Simulation summary

YSc2Rh4Al in P4/mmm, spin-orbit: if heavy / DFT (r2SCAN) / logarithmic mean energy of the phonons that couple in r2SCAN, with any correction for spin-orbit coupling 16.8 meV / product of λ and the phonons' mean square energy 48 meV²
NaC₆ in P6/mmm, No. 191, spin-orbit: if heavy / DFT (r2SCAN) / logarithmic mean energy of the phonons that couple in r2SCAN, with any correction for spin-orbit coupling 69.8 meV / London penetration depth without defects in r2SCAN, with any correction for spin-orbit coupling 48 nm / coherence length without defects in r2SCAN, with any correction for spin-orbit coupling 22 nm / spread of the superconducting gap over the Fermi surface in r2SCAN, with any correction for spin-orbit coupling 72 % / product of λ and the phonons' mean square energy in r2SCAN, with any correction for spin-orbit coupling 8377 meV²
Fe4RuSi5 in Pmma, spin-orbit: if heavy / DFT (r2SCAN) / logarithmic mean energy of the phonons that couple in r2SCAN, with any correction for spin-orbit coupling 19.3 meV / product of λ and the phonons' mean square energy in r2SCAN, with any correction for spin-orbit coupling 56 meV²
Ti₇N₆ in R-3, No. 148, spin-orbit: if heavy / DFT (r2SCAN) / logarithmic mean energy of the phonons that couple in r2SCAN, with any correction for spin-orbit coupling 39.2 meV / London penetration depth without defects in r2SCAN, with any correction for spin-orbit coupling 67 nm / coherence length without defects in r2SCAN, with any correction for spin-orbit coupling 477 nm / product of λ and the phonons' mean square energy in r2SCAN, with any correction for spin-orbit coupling 889 meV²
Nb₂MoAl in P4₂/mmc, No. 131, spin-orbit: if heavy / DFT (r2SCAN) / logarithmic mean energy of the phonons that couple in r2SCAN, with any correction for spin-orbit coupling 13.4 meV / London penetration depth without defects in r2SCAN, with any correction for spin-orbit coupling 91 nm / coherence length without defects in r2SCAN, with any correction for spin-orbit coupling 8 nm / spread of the superconducting gap over the Fermi surface in r2SCAN, with any correction for spin-orbit coupling 66 % / product of λ and the phonons' mean square energy in r2SCAN, with any correction for spin-orbit coupling 423 meV² / thermodynamic critical field at 0 K 304 mT
MgSc5S6 in P-3m1, spin-orbit: if heavy / DFT (r2SCAN) / logarithmic mean energy of the phonons that couple in r2SCAN, with any correction for spin-orbit coupling 17.6 meV / London penetration depth without defects in r2SCAN, with any correction for spin-orbit coupling 60 nm / coherence length without defects in r2SCAN, with any correction for spin-orbit coupling 71 nm / spread of the superconducting gap over the Fermi surface in r2SCAN, with any correction for spin-orbit coupling 47 % / product of λ and the phonons' mean square energy in r2SCAN, with any correction for spin-orbit coupling 309 meV²
Sc₃Rh₄Al in P4/mmm, No. 123, spin-orbit: if heavy / DFT (r2SCAN) / logarithmic mean energy of the phonons that couple in r2SCAN, with any correction for spin-orbit coupling 19.2 meV / product of λ and the phonons' mean square energy in r2SCAN, with any correction for spin-orbit coupling 52 meV²
LiInGa₂ in P4/mmm, No. 123, spin-orbit: if heavy / DFT (r2SCAN) / logarithmic mean energy of the phonons that couple in r2SCAN, with any correction for spin-orbit coupling 9.4 meV / London penetration depth without defects in r2SCAN, with any correction for spin-orbit coupling 28 nm / coherence length without defects in r2SCAN, with any correction for spin-orbit coupling 198 nm / spread of the superconducting gap over the Fermi surface in r2SCAN, with any correction for spin-orbit coupling 36 % / product of λ and the phonons' mean square energy in r2SCAN, with any correction for spin-orbit coupling 149 meV²
Ti₂Nb₂C₃Cl₂ in P-3m1, No. 164, spin-orbit: if heavy / DFT (r2SCAN) / logarithmic mean energy of the phonons that couple in r2SCAN, with any correction for spin-orbit coupling 23.2 meV / London penetration depth without defects in r2SCAN, with any correction for spin-orbit coupling 73 nm / coherence length without defects in r2SCAN, with any correction for spin-orbit coupling 38 nm / spread of the superconducting gap over the Fermi surface in r2SCAN, with any correction for spin-orbit coupling 29 % / product of λ and the phonons' mean square energy in r2SCAN, with any correction for spin-orbit coupling 898 meV²
ZrNbC₂ in R-3m, No. 166, spin-orbit: if heavy / DFT (r2SCAN) / logarithmic mean energy of the phonons that couple in r2SCAN, with any correction for spin-orbit coupling 32.3 meV / London penetration depth without defects in r2SCAN, with any correction for spin-orbit coupling 44 nm / coherence length without defects in r2SCAN, with any correction for spin-orbit coupling 88 nm / spread of the superconducting gap over the Fermi surface in r2SCAN, with any correction for spin-orbit coupling 32 % / product of λ and the phonons' mean square energy in r2SCAN, with any correction for spin-orbit coupling 1287 meV²
ScGa in Pm-3m, No. 221, spin-orbit: if heavy / DFT (r2SCAN) / logarithmic mean energy of the phonons that couple in r2SCAN, with any correction for spin-orbit coupling 14.2 meV / product of λ and the phonons' mean square energy in r2SCAN, with any correction for spin-orbit coupling 81 meV²
antiperovskite Ni₃InN, spin-orbit: if heavy / DFT (r2SCAN) / logarithmic mean energy of the phonons that couple in r2SCAN, with any correction for spin-orbit coupling 18.2 meV / product of λ and the phonons' mean square energy in r2SCAN, with any correction for spin-orbit coupling 154 meV² / depairing current density without defects 0.00 MA/cm²